Ta2NbW4 (space group #8), neutral point defect W(Ta) (14-fold site), 28-atom cell, μ_i = μ_i(pure element) by PET-OMAD-S (machine-learned potential) → ΔE_f -0.1 eV
Si7C5 (space group Pm), neutral C vacancy (site 1 of 5), 48-atom cell, Si-rich by GGA-PBEsol → ΔE_f 1.8 eV
Ni2AgAl3 (space group P4/mmm), neutral N interstitial, 24-atom cell, from the pure elements by HSE06 hybrid DFT (remark: doubtful: it includes the strain energy of another functional's geometry) → ΔE_f 1.5 eV
orthorhombic TiBr2I (space group Ama2, orthorhombic), neutral Ti antisite on the I site, 32-atom cell, from the pure elements by optB88-vdW (remark: doubtful: it includes the strain energy of another functional's geometry) → ΔE_f 3.1 eV
Ta7Ir (space group #200), neutral point defect V(Ta) (12-fold site), 32-atom host supercell, Ta-rich regime by SevenNet-0 (machine-learned potential) → ΔE_f 2.9 eV
Fr2RbBiF6 (space group Fm-3m), neutral Rb-on-Fr antisite, 40-atom cell, from the pure elements by PET-MAD-S 1.6 (machine-learned potential) (remark: doubtful: the cell's symmetry or starting geometry may have kept it from a lower structure) → ΔE_f 0.3 eV
SnGe2Si3N8 (space group #6), neutral point defect V(N) (site 6 of 8), 28-atom cell, μ_i = μ_i(pure element) by DFT-LDA (remark: doubtful: it includes the strain energy of another functional's geometry) → ΔE_f 3.8 eV
VPd14Al (space group #123), neutral vanadium antisite on the Pd site (site 4 of 5), 32-atom cell, μ_i = μ_i(pure element) by r2SCAN meta-GGA → ΔE_f -1.0 eV